Within r2SCAN, Rh2GaAl (space group P4/mmm) is found to have an elastic constant (C11) of 324 GPa, an elastic constant (C12) of 164 GPa, an elastic constant (C13) of 159 GPa, an elastic constant (C33) of 330 GPa, an elastic constant (C44) of 107 GPa and an elastic constant (C66) of 108 GPa.
C12H9ClMnN8 (space group P-1) was studied in r²SCAN+rVV10, where its elastic constant (C45) equals 2.3 GPa, its elastic constant (C46) equals -1.1 GPa and its elastic constant (C56) equals -1.6 GPa.
BaPd2Si2 (space group Cmcm) was studied in r2SCAN, where its elastic constant (C44) equals 30.8 GPa, its elastic constant (C55) equals 6.2 GPa and its elastic constant (C66) equals 69.2 GPa.
La6Ir3Au (space group P21/m) was studied in r2SCAN, where its elastic constant (C46) equals 0.9 GPa.
Cu8ZnAl2 (space group P-1) was studied in r2SCAN, where its elastic constant (C11) equals 249 GPa, its elastic constant (C12) equals 107 GPa, its elastic constant (C13) equals 86.7 GPa, its elastic constant (C22) equals 224 GPa, its elastic constant (C23) equals 116 GPa and its elastic constant (C33) equals 240 GPa.
VFeRuPt (space group Pmmm) was studied in r2SCAN, where its elastic constant (C11) equals 301 GPa, its elastic constant (C12) equals 189 GPa, its elastic constant (C13) equals 170 GPa, its elastic constant (C22) equals 306 GPa, its elastic constant (C23) equals 151 GPa and its elastic constant (C33) equals 276 GPa.
Within r2SCAN, Be2SnSiP4 (space group I-4) is found to have an elastic constant (C11) of 152 GPa, an elastic constant (C12) of 56.2 GPa, an elastic constant (C13) of 56.5 GPa, an elastic constant (C33) of 151 GPa, an elastic constant (C44) of 76.7 GPa and an elastic constant (C66) of 77.5 GPa.
Within r2SCAN, Na3NpO4 (space group Fmmm) is found to have an elastic constant (C44) of 46.4 GPa, an elastic constant (C55) of 51.0 GPa and an elastic constant (C66) of 25.5 GPa.
GaAl (space group P-1) was studied in r2SCAN, where its elastic constant (C24) equals -1.7 GPa, its elastic constant (C25) equals 0.5 GPa, its elastic constant (C26) equals 1.4 GPa, its elastic constant (C34) equals -0.4 GPa, its elastic constant (C35) equals -0.7 GPa and its elastic constant (C36) equals 0.1 GPa.
Hf4Ir3Pd (space group Pm) was studied in r2SCAN, where its elastic constant (C11) equals 247 GPa, its elastic constant (C12) equals 179 GPa, its elastic constant (C13) equals 164 GPa, its elastic constant (C22) equals 300 GPa, its elastic constant (C23) equals 153 GPa and its elastic constant (C33) equals 171 GPa.
Y2Ni2Ag (space group Cmmm) was studied in r2SCAN, where its elastic constant (C11) equals 111 GPa, its elastic constant (C12) equals 67.7 GPa, its elastic constant (C13) equals 69.7 GPa, its elastic constant (C22) equals 136 GPa, its elastic constant (C23) equals 58.1 GPa and its elastic constant (C33) equals 110 GPa.
Zr2NiGa3 (space group Cm) was studied in r2SCAN, where its elastic constant (C11) equals 242 GPa, its elastic constant (C12) equals 95.6 GPa, its elastic constant (C13) equals 58.6 GPa, its elastic constant (C22) equals 213 GPa, its elastic constant (C23) equals 103 GPa and its elastic constant (C33) equals 230 GPa.
Ni3Rh4Ir (space group C2/m) was studied in r2SCAN, where its elastic constant (C46) equals 2.3 GPa.
Within r2SCAN, rock-salt GeS (space group Fm-3m) is found to have an elastic constant (C11) of 185 GPa, an elastic constant (C12) of 9.6 GPa and an elastic constant (C44) of 38.6 GPa.
Within r²SCAN+rVV10, C26H24N2O4 (space group P-1) is found to have an elastic constant (C24) of 14.9 GPa, an elastic constant (C25) of 5.1 GPa, an elastic constant (C26) of 14.0 GPa, an elastic constant (C34) of 0.0 GPa, an elastic constant (C35) of 0.4 GPa and an elastic constant (C36) of 1.2 GPa.
CoRh (space group P-6m2) was studied in r2SCAN, where its elastic constant (C11) equals 400 GPa, its elastic constant (C12) equals 170 GPa, its elastic constant (C13) equals 150 GPa, its elastic constant (C33) equals 444 GPa and its elastic constant (C44) equals 98.9 GPa.
Within r²SCAN+rVV10, RbTbSe2 (space group R-3m) is found to have an elastic constant (C11) of 80.7 GPa, an elastic constant (C12) of 21.6 GPa, an elastic constant (C13) of 24.9 GPa, an elastic constant (C33) of 72.1 GPa, an elastic constant (C44) of 27.6 GPa and an elastic constant (C14) of 11.1 GPa.
Within r2SCAN, TiV3B4 (space group Pmm2) is found to have an elastic constant (C44) of 219 GPa, an elastic constant (C55) of 214 GPa and an elastic constant (C66) of 284 GPa.
CuAlZrS4 (space group Imma) was studied in r2SCAN, where its elastic constant (C44) equals 45.6 GPa, its elastic constant (C55) equals 53.3 GPa and its elastic constant (C66) equals 26.3 GPa.
Within r2SCAN, SrPd5Ga2 (space group Immm) is found to have an elastic constant (C44) of 35.0 GPa, an elastic constant (C55) of 64.8 GPa and an elastic constant (C66) of 42.0 GPa.
Within r2SCAN, Ca2W2N5 (space group C2/m) is found to have an elastic constant (C44) of 65.9 GPa, an elastic constant (C55) of 65.7 GPa, an elastic constant (C66) of 49.6 GPa, an elastic constant (C15) of 14.1 GPa, an elastic constant (C25) of 12.9 GPa and an elastic constant (C35) of -0.5 GPa.
La8Ir3Pt2 (space group P-1) was studied in r2SCAN, where its elastic constant (C44) equals 10.3 GPa, its elastic constant (C55) equals 11.8 GPa, its elastic constant (C66) equals 11.6 GPa, its elastic constant (C14) equals -1.7 GPa, its elastic constant (C15) equals -2.0 GPa and its elastic constant (C16) equals 2.0 GPa.
NbTeO5 (space group P1) was studied in r2SCAN, where its elastic constant (C44) equals 112 GPa, its elastic constant (C55) equals 68.4 GPa, its elastic constant (C66) equals 77.0 GPa, its elastic constant (C14) equals -14.2 GPa, its elastic constant (C15) equals -19.0 GPa and its elastic constant (C16) equals 16.5 GPa.
Within r2SCAN, CaPtCu (space group Imma) is found to have an elastic constant (C44) of 52.0 GPa, an elastic constant (C55) of 59.9 GPa and an elastic constant (C66) of 35.7 GPa.
Within r²SCAN+U, CaCr(CO3)2 (space group P-1) is found to have an elastic constant (C24) of -3.2 GPa, an elastic constant (C25) of -13.5 GPa, an elastic constant (C26) of 6.7 GPa, an elastic constant (C34) of -12.8 GPa, an elastic constant (C35) of -6.2 GPa and an elastic constant (C36) of 3.1 GPa.
Within r2SCAN, HfRhIrCu (space group Pmmm) is found to have an elastic constant (C11) of 312 GPa, an elastic constant (C12) of 179 GPa, an elastic constant (C13) of 206 GPa, an elastic constant (C22) of 319 GPa, an elastic constant (C23) of 158 GPa and an elastic constant (C33) of 324 GPa.
Within r2SCAN, K3Cr11S18 (space group C2/m) is found to have an elastic constant (C46) of -4.7 GPa.
Sc3Cu8Ag (space group P3m1) was studied in r2SCAN, where its elastic constant (C11) equals 190 GPa, its elastic constant (C12) equals 96.5 GPa, its elastic constant (C13) equals 84.4 GPa, its elastic constant (C33) equals 200 GPa, its elastic constant (C44) equals 42.6 GPa and its elastic constant (C14) equals -1.9 GPa.
AgBiSe2 (space group Fdd2) was studied in r²SCAN+rVV10, where its elastic constant (C44) equals 15.2 GPa, its elastic constant (C55) equals 15.8 GPa and its elastic constant (C66) equals 16.0 GPa.
Nb4FeRu5 (space group C2/m) was studied in r2SCAN, where its elastic constant (C11) equals 357 GPa, its elastic constant (C12) equals 156 GPa, its elastic constant (C13) equals 169 GPa, its elastic constant (C22) equals 356 GPa, its elastic constant (C23) equals 200 GPa and its elastic constant (C33) equals 361 GPa.
Within r2SCAN, Zr4C3 (space group C2/m) is found to have an elastic constant (C44) of 119 GPa, an elastic constant (C55) of 118 GPa, an elastic constant (C66) of 101 GPa, an elastic constant (C15) of 3.0 GPa, an elastic constant (C25) of 2.0 GPa and an elastic constant (C35) of -11.4 GPa.
Within r2SCAN, CaPd6Sb (space group P4/mmm) is found to have an elastic constant (C11) of 168 GPa, an elastic constant (C12) of 106 GPa, an elastic constant (C13) of 113 GPa, an elastic constant (C33) of 169 GPa, an elastic constant (C44) of 64.9 GPa and an elastic constant (C66) of 49.9 GPa.